1. glassy GeO2, reaction Ge-O + HCl → Ge-Cl + H-O of one molecule with one Ge-O bond, for one representative 1.75 Å Ge–O bond, attacked Ge coordinated by 4 O, leaving O by 2 Ge, Ge–O–Ge angle 126°: r2SCAN+rVV10 (remark: a learned potential made the glass) ZPE(pre-reaction complex) − ZPE(free molecule) − ZPE(empty glass) 0.06 eV, zero-point vibrational energy correction to the reaction energy (isolated molecule and bare glass as reactants) 0.13 eV